Calculated properties

We ran r2SCAN on neutral V_Te (site 3 of 3) in a sheet of Ta2 Te3 (30-atom cell) and found that its work function φ is 4.38 eV.
When Cd1 Se2 Te2 Zn3 [R3m, rhombohedral] is calculated with PBEsol, the ΔEf is -0.50 eV atom⁻¹.
When the (001) Au1 V2 surface [C2/m, monoclinic] (5.9 Å film) is calculated with r2SCAN, the mean nearest-neighbour (NN) spacing is 2.505 Å, the film thickness t from the outermost nuclear positions is 4.810 Å and the shortest interatomic contact is 2.423 Å.
When Fe_Co in Co2 Pt1 Y5 [Fmmm, orthorhombic] (1 in 8) is calculated with optB88-vdW, the electronic density of states near the Fermi level (within about 0.4 eV) is 0.926 states/eV per atom.